DFT results

reactant complex of the gas-phase reaction Mo(cyclo[CH2CHCHCHCHCHCH])(CO)2 + SiH3OH → MoH(cyclo[CH2CHCHCHCHCHCH])(OSiH3)(CO)2, singlet; second reactant: a molecular model of a lone silanol, in its smallest model; surface modeled: silica | ωB97X-D3(BJ) | ΔS with respect to the free reactants at 298 K and 1 bar -183.8 J/(mol K) | molybdenum–silicon interatomic distance for the additional bond joining the reactants 2.51 Å | Mo-Si MBO (additional reactant–reactant bond) 0.70 | molybdenum–hydrogen interatomic distance for the additional bond joining the reactants 1.71 Å | Mo-H MBO (additional reactant–reactant bond) 0.57 | carbon–silicon interatomic distance for the additional bond joining the reactants 2.69 Å
amorphous In-Zn-O with In:Zn = 1:1, In atom (with a share of the trapped electrons; neighbours O at 2.17, 2.18, 2.19, 2.49 and 2.53 Å; nearest metal Zn at 2.98 Å; 1.95 Å from the defect) at an O vacancy (charge 0; the missing O was bonded to 2 In and 2 Zn; nearest metals Zn at 1.6 Å, In at 2.0 Å, Zn at 2.1 Å, In at 2.3 Å and Zn at 3.4 Å) | r2SCAN meta-GGA (remark: such values missed their lab check, which had only other elements; a learned potential made the glass; it may ionize in a larger cell) | ¹¹⁵In quadrupolar coupling constant C_Q 197 MHz | EFG tensor asymmetry 0.18
W (space group Im-3m, cubic), vanadium on a tungsten site at a coherent twin boundary (CTB) on (112) | PBEsol on r²SCAN geometries (remark: not checked against measurements) | ΔE_seg (site adjacent to the fault plane, nearest position, negative = segregation favored) 0.174 eV | segregation energy at the lowest-energy site near the fault (negative = bound) 0.098 eV
monoclinic ZrO2 (space group P21/c, monoclinic), point defect Li_{Zr}, total spin moment of 1 μB in the 0 charge state and 0 μB in the -1 charge state | HSE06 hybrid DFT (remark: the host also self-traps holes; from an extrapolated curve; such barriers missed their lab check, and real ones can be far lower) | classical activation energy for hole capture at charge -1, from the CC diagram 0.01 eV
extra Al atom in amorphous fluorosilicate glass (SiOF) with 7% F, charge q = +1, average of all cells | r2SCAN meta-GGA (remark: the glass is a bond-switching model) | Al Bader charge, transition-state configuration of migration 2.17 e | total spin magnetic moment at the top of the migration barrier 0 μ_B | shortest interatomic distance to Al at the migration transition state 1.76 Å | elastic strain energy of the glass network at the migration transition state 7.74 eV
fluorite-type Al2Pt, orientation-averaged, single crystal, diffuse surface scattering (p = 0) | RPBE + a Boltzmann size-effect model (remark: not checked against measurements; its bulk resistivity comes from a calculation that missed its lab check) | square-wire resistivity at 295 K and 5 nm linewidth 23.6 μΩ·cm | square-wire resistivity at 295 K and 10 nm linewidth 15.4 μΩ·cm | square-wire resistivity at 295 K and 20 nm linewidth 11.2 μΩ·cm | square-wire resistivity at 295 K and 50 nm linewidth 8.70 μΩ·cm
S vacancy near the interface of amorphous HfO2 on monolayer MoS2, 1.5 Å into the monolayer MoS2 from interface 1, total charge +1, reaction: H in the S vacancy → the vacancy + H on a nearby anion | r²SCAN+rVV10 (remark: one path at one site in one model; the products have a lower arrangement; not checked against measurements) | Ea,rev 2.63 eV | EFS − EIS -1.12 eV
amorphous InGaZnO_x (In/Ga/Zn molar ratio 4/2/3), O atom (bonded to 2 In and 2 Zn; 3.90 Å from the defect) at interstitial H (charge +1; as a hydroxyl; nearest metals Zn at 2.3 Å, Zn at 2.4 Å, Zn at 2.4 Å, In at 2.5 Å and Ga at 3.0 Å) | LAK on r²SCAN geometries (remark: such values missed their lab check; a learned potential made the glass) | C_Q (e²qQ/h) of ¹⁷O 3.02 MHz
a shorted capacitor of tetragonal (P4mm) BaTiO3 (001) between Ru-ended RuAl(001) electrodes, 17 cation planes thick, ending in TiO2, CsCl-type RuAl strained to fit the film, abrupt single-domain model | PBEsol with a finer k-mesh on r²SCAN+rVV10 geometries (remark: the same calculation in HSE06 missed its lab check; the electrode is strained by up to 5.9%; carriers spilled into the film in r2SCAN+rVV10, so barriers and fields reflect a pinned band edge, not the interface) | electron barrier height for polarization directed away from the interface 0.41 eV | electron barrier height for polarization directed toward the interface -0.12 eV | φBp at the interface where P points from the electrode into the film 1.40 eV | hole barrier height for polarization directed toward the interface 1.93 eV
isolated neutral Xe–W diatomic system, spin treatment: unrestricted, state: lowest found | scalar-relativistic r²SCAN | number of spin-up minus spin-down electrons with the atoms 1.1 Å apart 2 | number of spin-up minus spin-down electrons with the atoms 1.2 Å apart 2 | number of spin-up minus spin-down electrons with the atoms 1.3 Å apart 2 | number of spin-up minus spin-down electrons with the atoms 1.4 Å apart 0.00 | number of spin-up minus spin-down electrons with the atoms 1.5 Å apart 4 | number of spin-up minus spin-down electrons with the atoms 1.6 Å apart 4
CH2C(C)CC(CH)CH* dissociation into CH2C(C)CCCH* and CH* on Ru(10-15) | RPBE//rev-vdW-DF2 (remark: not checked against measurements) | reaction energy with each species adsorbed separately -1.01 eV
free-standing (101) slab of polar orthorhombic (Pca21) Hf0.5Zr0.5O2 with 6 cation layers, polarization along the c axis, alternating Hf/Zr layers, bare surfaces | r²SCAN+rVV10 (remark: not checked against measurements) | effective coordination number (ECoN) of cation layer 1 from the positive polar face 4.6 | effective coordination number (ECoN) of cation layer 2 from the positive polar face 5.8 | effective coordination number (ECoN) of cation layer 3 from the positive polar face 6.1 | effective coordination number (ECoN) of cation layer 4 from the positive polar face 6.0 | effective coordination number (ECoN) of cation layer 5 from the positive polar face 6.0 | effective coordination number (ECoN) of cation layer 6 from the positive polar face 4.7
slab model of the monoclinic HfO2 (111) surface (P21/c, free-standing, 5 cation layers), bare slab, in-plane cell relaxed, areas from the unrelaxed cell | one-shot HSE06 on r²SCAN+rVV10 orbitals and geometries (remark: not checked against measurements; the k-mesh can miss a band edge) | Eea relative to the bulk conduction-band edge (mean of both sides) 2.33 eV
iPr-dad adsorbed on Co/Si-terminated CoSi2(110), iPr-dad: 1,4-diisopropyl-1,4-diazabutadiene | rev-vdW-DF2 | minimum bond length from adsorbed-species nitrogen to surface silicon 1.87 Å | minimum bond length from adsorbed-species nitrogen to surface cobalt 2.11 Å | d_max(C-C) within the adsorbate 1.53 Å | longest C-N bond length in the adsorbate 1.53 Å
interstitial O in amorphous In-Zn oxide (In:Zn = 1:3), at a site where it rests at charge 0 as a peroxide ion, with O bonded to Zn at 2.07 Å, In at 2.28 Å, In at 2.41 Å, and O bonded to Zn at 2.05 Å, Zn at 2.10 Å, In at 2.22 Å | HISS (remark: a learned potential made the glass; not checked against measurements, and a related check on crystals missed; one site in one model; includes a lasting rearrangement of the glass) | (2-/0) level's depth below the conduction band minimum 1.23 eV | (2-/0) level relative to the valence band maximum 1.63 eV
gas-phase dissociation GaMe2(StBu) → GaMe2 + StBu | B2GP-PLYP-D3(BJ)//ωB97X-D3(BJ) (remark: not checked against measurements) | bond dissociation energy (BDE) at 0 K 3.65 eV